Computed values

We ran r2SCAN+rVV10 on GeNbVTe4 in P21 and found that its net moment is 0.0 μB/atom.
We ran hybrid DFT (HSE06) on tetragonal KB5C in P4mm and found that its calculated band gap is 1.6 eV.
We ran r2SCAN+U on monoclinic BaCu3Ni4(P2O7)4 in P2 and found that its volume is 11 Å³/atom.
We ran DFT (r2SCAN) on the (110) surface of Ta4SiS2 in I4/mcm and found that its surface energy is 0.5 J/m2.
We ran DFT (r2SCAN) on a (100) slab of cubic holmium monosulfide in Fm-3m and found that its work function is 2.3 eV.
When a (2-1-13) slab of rhombohedral KBa6CaBi3Te3 in R3 is calculated with r2SCAN+rVV10, the surface energy is 0.6 J/m2.
When orthorhombic MnFe14Ga in Cmmm is calculated with DFT (r2SCAN), the largest atomic moment is 3.17 μB, the magnetisation is 2.41 T, the size of the spin polarisation at Fermi level is 54 % and the lead of parallel spins over the best other order is 10 meV per magnetic atom.
We ran DFT (r2SCAN) on cubic lanthanum zirconate in Fd-3m (remark: with most of the surface rearranged) and found that its mean surface energy of the equilibrium shape is 1.24 J/m², its share of the equilibrium shape on its main form of face is 99 %, its flatness of the equilibrium shape is 1, its elongation of the equilibrium shape is 1, its sphericity of the equilibrium shape is 0.93 and its formation energy of a 5 nm particle is -3.657 eV per atom.
When a (10-10) slab of hexagonal Zr5Al3C in P63/mcm is calculated with DFT (r2SCAN) (remark: on (10−10), with the saddle 0.64 eV below the gas), the barrier to splitting gaseous H2O in r2SCAN is 0.00 eV.
When a (201) slab of tetragonal PtGaSi in P4/nmm is calculated with DFT (r2SCAN), the work function is 4.8 eV.
We ran DFT (r2SCAN) on monoclinic Mg2Cr8Ir4Pd9Ag in Pm and found that its energy of formation is -0.3 eV/atom.
We ran DFT (r2SCAN) on monoclinic RuTaO5 in Cc and found that its bulk modulus is 149 GPa.
When monoclinic KMgAl3TiSi2O12 in C2 is calculated with DFT (r2SCAN), the density is 3.02 g/cm³, the energy above competing phases is 23 meV/atom and the cohesive energy is 6.21 eV/atom.
When rhombohedral ordered BeTe0.5Se0.5 in R3m is calculated with HSE06+D3, the calculated band gap is 2.3 eV.
We ran DFT (r2SCAN) on a (111) slab of monoclinic NiAlO2 in C2/m and found that its ionization energy is 4.5 eV.
Experimentally, AlF3 (R-3c) has a band gap of 11.0 eV (approximate value). We ran hybrid DFT (HSE06) on AlF3 in P4/nmm and found that its calculated band gap is 10.0 eV.
As measured, MgAl2O4 (spinel, Fd-3m) has a mean surface energy of 1.8 J/m² (surface enthalpy, average over faces, derived indirectly, oxide melt solution calorimetry). We ran DFT (r2SCAN) on a (001) slab of tetragonal magnesium aluminate in I41/amd and found that its surface energy is 1.7 J/m2.
When the (0001) surface of Sb2S3 in R-3m is calculated with r2SCAN+rVV10, the surface energy is 0.1 J/m2.
We ran r2SCAN+rVV10 on trigonal NaLiCd2Al2F12 in P312 and found that its density is 4.23 g/cm³, its energy above competing phases is 23 meV/atom and its cohesive energy is 4.58 eV/atom.
We ran DFT (r2SCAN) on tetragonal NaLiBe3O4 in I41/a and found that its bulk modulus is 146 GPa.
We ran hybrid DFT (HSE06) on TlInF4 in C2/c and found that its calculated least direct gap is 4.00 eV and its calculated band gap with spin-orbit coupling is 3.95 eV.
When a (01-12) slab of rhombohedral ZrV(BO3)2 in R-3 (on: cation) is calculated with DFT (r2SCAN), the adsorption energy of H2O on a metal or metalloid ion is -1.18 eV and the adsorption energy of CO on a metal or metalloid ion less that of H2O is 0.16 eV.
When tetragonal Si39C41 in P-4m2 is calculated with hybrid DFT (HSE06), the energy of formation is -0.2 eV/atom.
When rhombohedral LuHfN2 in R-3m is calculated with DFT (PBEsol), the net moment is 0.0 μB/atom.
We ran optB86b-vdW on DyLuCu2O4 in P2/m and found that its density is 7.32 g/cm³ and its energy above competing phases is 22 meV/atom.
We ran r2SCAN+rVV10 on LaAlS3 in C2/c and found that its net moment is 0.0 μB/atom.
When a (110) slab of cubic ScZrFe4 in F-43m is calculated with DFT (r2SCAN), the surface energy is 2.4 J/m2.
When a (21-31) slab of rhombohedral ScZrNbAl3 in R3m is calculated with DFT (r2SCAN), the surface energy is 1.8 J/m2.
When hexagonal Ca8Cu8BiP7 in P-6m2 is calculated with DFT (r2SCAN), the bulk modulus is 75 GPa.
We ran DFT (r2SCAN) on trigonal Zn2Ti5N4 in P-3m1 and found that its mean surface energy of the equilibrium shape is 1.43 J/m², its share of the equilibrium shape on its main form of face is 65 %, its flatness of the equilibrium shape is 1.27, its elongation of the equilibrium shape is 1, its sphericity of the equilibrium shape is 0.85 and its formation energy of a 5 nm particle is -1.344 eV per atom.
When trigonal Cs3Ta2As4O12Cl in P-3 is calculated with DFT (r2SCAN), the density is 4.67 g/cm³, the energy above competing phases is 52 meV/atom and the cohesive energy is 5.00 eV/atom.
We ran HSE06, with the vacuum from r2SCAN+rVV10 on the (100) surface of SbAsO5 in C2 and found that its electron affinity by HSE06 at the most stable face is 6.37 eV.